LAK predicts that a freestanding sheet of Bi2PbTe4 has a directionally averaged hole effective mass (harmonic mean) of 0.271 m_0.
r2SCAN meta-GGA gives triclinic SnZrGeSiO8 [#2] a directionally averaged hole effective mass (harmonic mean) of 1.708 m_0.
LDA+U gives triclinic ordered Sn3Mg0.5Zn0.5O4 [#1] a directionally averaged hole effective mass (harmonic mean) of 1.014 m_0 and a mixing enthalpy with respect to P-1 Sn3ZnO4 and P-1 Sn3MgO4 of -0.539 meV/atom.
DFT (PBE) gives monoclinic Ta2YLaO8 [#5] a directionally averaged hole effective mass (harmonic mean) of 1.901 m_0.
PBE+D3(BJ) predicts that hexagonal ordered In0.5Ga0.5Se [#186] has a directionally averaged hole effective mass (harmonic mean) of 0.141 m_0, a VRH shear modulus G of 16.15 GPa, a Young's modulus E in the Hill approximation of 40.68 GPa, an elastic modulus C11 of 74.15 GPa and an elastic modulus C12 of 21.65 GPa.
optB88-vdW predicts that MoSeTe [R3m] has a directionally averaged hole effective mass (harmonic mean) of 1.076 m_0.
DFT (PBEsol) gives cubic ordered AlSb0.75As0.25 [#215] a directionally averaged hole effective mass (harmonic mean) of 0.174 m_0, a VRH shear modulus G of 30.91 GPa, a Young's modulus E in the Hill approximation of 78.67 GPa, a highest zone-center phonon frequency of the computed cell of 348.8 cm⁻¹ and a mixing enthalpy with respect to F-43m AlSb and F-43m AlAs of 23.06 meV/atom.
r2SCAN+D3(BJ) predicts that a freestanding sheet of rhombohedral ordered InSe0.5S0.5 [#160] (2 ML) (remark: doubtful) has a directionally averaged hole effective mass (harmonic mean) of 2.961 m_0.